DFT results

Compound	Space group	System	Method	Result
MoW3O12	Pm	+1.6% biaxial strain in the (001) plane	GGA-PBEsol	lowest zone-centre optic mode frequency (negative when imaginary) -224.1 cm^-1
Ag2CdZrS4	I-42m	-	PET-MAD-S 1.6 (machine-learned potential)	lowest zone-centre optic mode frequency (negative when imaginary) 38.36 cm^-1
tetragonal BeCu2GeS4	No. 121	-	PET-OMAD-S (machine-learned potential)	E_form -0.54 eV/atom
LiRh2Si	Immm	-	HSE	volume 11.7 Å3/atom